{"formula": "imiterite (Ag₂HgS₂)", "sg": "P2₁/c", "case": "neutral vacancy on the silver sublattice (VAg)", "xc": "r2SCAN+rVV10", "change in net spin moment caused by a single vacancy [Bohr magnetons]": 0.00}
{"formula": "Mo₂C (molybdenum carbide)", "sg": "P3̄1m", "case": "(101̄1) facet", "xc": "the study of adsorption in the RPA (on RPBE's orbitals and structures)", "energy of on-top CO relative to the most favourable alternative site in the random-phase approximation [eV]": 0.59}
{"formula": "Mg₃CdS₄ (magnesium cadmium sulfide)", "sg": "P4̄m2", "xc": "HSE06", "computed Eg [eV]": 3.70}
{"formula": "TiV₃Ga₂C₂ (titanium vanadium gallium carbide)", "sg": "P3m1", "xc": "r²SCAN", "ΔHf [eV per atom]": -0.65}
{"formula": "Hf₃GaN (hafnium gallium nitride)", "sg": "Cmcm", "xc": "PBEsol", "ΔHf [eV per atom]": -1.11}
{"formula": "Nd2HgO4", "sg": "C2/m", "xc": "r²SCAN", "decomposition energy per O₂ released [eV per molecule]": 2.60, "first-stage gravimetric O₂ release capacity [%]": 2.9}
{"formula": "Mg₂TiO₄ (magnesium titanium oxide)", "sg": "I4/mmm", "xc": "HSE06", "computed Eg [eV]": 3.15}
{"formula": "BaZnAsF", "sg": "P4/nmm", "xc": "r²SCAN", "shear modulus μ [GPa]": 31, "Young's modulus of elasticity [GPa]": 79}
{"formula": "FePt3Be2", "sg": "P4/mmm", "xc": "r²SCAN", "maximum magnetic moment on an individual atom [Bohr magnetons]": 3.33, "magnetic polarization J [T]": 0.58, "absolute DOS spin polarization at EF [%]": 28, "energy by which FM order is favored over the best competing order [meV per magnetic atom]": 4}
{"formula": "sinoite (Si₂ON₂)", "case": "cobalt interstitial (Coᵢ)", "xc": "r2SCAN, against HSE06's band edges", "position of the defect's donor level below E_CBM [eV]": 2.18, "acceptor level above the VBM [eV]": 4.47, "energy separation between the deepest defect level and the nearest band edge [eV]": 2.18}
{"formula": "pyrochlore Er₂Sn₂O₇", "case": "neutral vacancy on the oxygen sublattice (VO)", "xc": "r²SCAN", "remark": "4f moments left out", "change in net spin moment caused by a single vacancy [Bohr magnetons]": 0.00}
{"formula": "Ba₃AgSn₃ intermetallic", "sg": "Imm2", "xc": "r2SCAN+rVV10", "density ρ [g/cm3]": 5.68, "energy above the lowest-energy combination of other phases [meV atom⁻¹]": 48, "cohesive energy (E_coh) [eV per atom]": 3.60, "DOS at the Fermi level [per eV per atom]": 0.34}
{"formula": "In₃SbTe₃", "sg": "Cm", "case": "(201̄) facet", "xc": "r2SCAN+rVV10", "remark": "may be polar", "surface energy [J/m²]": 0.45}
{"formula": "Sr₂GaN (strontium gallium nitride)", "sg": "Cmcm", "xc": "HSE06", "density ρ [g/cm3]": 4.33, "energy above the lowest-energy combination of other phases [meV atom⁻¹]": 143}
{"formula": "Sc₂Hf₃N₄ (scandium hafnium nitride)", "sg": "C2/m", "case": "(312̄) facet", "xc": "the study of adsorption in HSE06+D4 (starting from r2SCAN's structures)", "O adsorption energy (HSE06+D4) [eV]": -3.138}
{"formula": "Sc2Ni3Ir", "sg": "R-3m", "case": "(11-26) surface, no spin", "xc": "r²SCAN", "WF [eV]": 3.98}
{"formula": "L12 ZrAl₃", "xc": "r²SCAN", "shear modulus μ [GPa]": 75, "Young's modulus of elasticity [GPa]": 184, "experiment": "ZrAl3 (tetragonal, I4/mmm): Young's modulus 196 GPa"}
{"formula": "La2InGe2", "sg": "P4/mbm", "xc": "r²SCAN", "mean E_vac for a set of vacancies [eV]": 1.32}
{"formula": "BiZrO₄ (bismuth zirconium oxide)", "sg": "P1̄", "xc": "r²SCAN", "shear modulus μ [GPa]": 47, "Young's modulus of elasticity [GPa]": 125}
{"formula": "CaBe2Ge2-type LaNi₂As₂", "case": "(112) facet", "xc": "the study of adsorption in HSE06 (starting from r2SCAN's structures)", "ΔE_ads(COOH) at the HSE06 level [eV]": -1.56, "COOH adsorption energy minus HCOO adsorption energy with the HSE06 hybrid functional [eV]": 0.705, "ΔE_ads(HCOO) at the HSE06 level [eV]": -2.27}
{"formula": "Au₉Si₂O₈(NO₃)", "sg": "P1", "xc": "r²SCAN", "bulk modulus B0 [GPa]": 30}
{"formula": "Ba₃SiO", "sg": "Pnma", "case": "(100) facet", "xc": "r²SCAN", "VBM depth below vacuum [eV]": 1.68}
{"formula": "TaGe (tantalum germanide)", "sg": "P2₁3", "case": "hydrogen interstitial (Hᵢ)", "xc": "r²SCAN", "binding energy of a single interstitial H atom [eV]": 0.12, "excess volume of the cell with one added H atom over the pristine cell [Å3]": 1.5, "Δμ_tot of the cell upon incorporation of a single H atom [Bohr magnetons]": 0.00}
{"formula": "Ag₂HgSnTe₂Se₂", "sg": "C2", "case": "(100) facet", "xc": "r2SCAN+rVV10", "surface energy [J/m²]": 0.30}
{"formula": "AuCu3-type ThSn₃", "sg": "Pm3̄m", "xc": "r2SCAN+rVV10", "computed Eg [eV]": 0.00, "experiment": "band gap 0 eV (L1_2, a metal, no gap)"}
{"formula": "LaMn₂Ge₂ (lanthanum manganese germanide)", "sg": "I4/mmm", "case": "(103) facet", "xc": "r²SCAN", "WF [eV]": 3.65}
{"formula": "PbTe₂ (lead telluride)", "sg": "P3̄m1", "case": "(101̄0) facet", "xc": "r2SCAN+rVV10", "surface energy [J/m²]": 0.14}
{"formula": "ThGe₃ (thorium germanide)", "sg": "Pm3̄m", "xc": "r²SCAN", "ΔHf [eV per atom]": -0.40}
{"formula": "SrCa₃Si₄ (strontium calcium silicide)", "sg": "Pmm2", "xc": "r²SCAN", "shear modulus μ [GPa]": 38, "Young's modulus of elasticity [GPa]": 93}
{"formula": "Mg₂GaPN₄", "sg": "Pmn2₁", "xc": "G0W0 from r2SCAN (with r2SCAN's spin-orbit coupling added)", "computed minimum direct band gap (G0W0+SOC) [eV]": 4.62, "computed minimum direct gap minus fundamental gap from G0W0 with spin-orbit coupling [eV]": 0.00}
{"formula": "Sr₂CdWO₆ (strontium cadmium tungsten oxide)", "sg": "P2₁/c", "xc": "r2SCAN+U", "shear modulus μ [GPa]": 55, "Young's modulus of elasticity [GPa]": 146}
{"formula": "UVC₂ (uranium vanadium carbide)", "sg": "R3̄m", "xc": "r²SCAN", "average volume per atom [Å^3/atom]": 11.6}